Calculated properties

## ZrSHBr (R3m), freestanding sheet, 4 layers
LDA results
remark: doubtful
electron affinity (EA): 6.8 eV

## Ba₃In₂O₄S₂(101) surface (I4/mmm), 12.7 Å film
optPBE-vdW results
electron affinity (EA): 4.4 eV

## RbCl₂(100) surface (I4/mmm), 9.0 Å film
TASK results
electron affinity (EA): 3.4 eV

## ZrTiO4 (P-421m), (100) surface, 4.7 Å film
PBEsol results
electron affinity (EA): 4.1 eV

## LiLuTe₂(112̄0) surface (P3̄m1), 4.2 Å film
TASK results
electron affinity (EA): 3.1 eV

## OsRuP₄(110) surface (P2/m), 5.0 Å film
r2SCAN results
electron affinity (EA): 4.7 eV

## CrPS₃Te, substitutional Zn impurity at the Cr site in a sheet, 1 in 6
MGGAC results
electron affinity (EA): 6.1 eV

## Hf3ZrS8 (R-3m), sheet, 1 layer
N12-SX results
electron affinity (EA): 4.8 eV

## RbInPo (Cmcm), (001) surface, 8.3 Å film
r2SCAN results
electron affinity (EA): 2.7 eV

## LaTaO₄ (lanthanum tantalate) (Cmc2₁), (110) face, 11.4 Å film
HSE06 results
electron affinity (EA): 1.1 eV

## Sr₂TeH₂(100) surface (I4/mmm), 8.2 Å film
PBEsol results
electron affinity (EA): 1.8 eV

## rh-indium oxide(0001) surface, 4.9 Å film
PBEsol results
electron affinity (EA): 4.4 eV
expt.: In2O3 (Ia-3): electron affinity 4.5 eV